clean Co(0001) surface, recoil ejection of Co from the surface, Co recoil of 8.514 eV, one trajectory, polar 50° from the outward normal, azimuth random among open directions, the Co being the highest atom with 9 bonds to surface Co atoms, 0.63 nm² cell, 0 K by r2SCAN molecular dynamics → maximum restoring force on the Co atom 1.98 eV/Å, upward displacement of the Co atom at maximum force 2.24 Å, off-normal flight angle at the point of Co escape 69 deg, kinetic energy of the outgoing cobalt atom transverse to the surface normal as it comes free 1.29 eV, kinetic energy in the slab upon escape of the cobalt atom 0.62 eV, largest displacement of any substrate atom when the cobalt atom breaks free of the surface 0.31 Å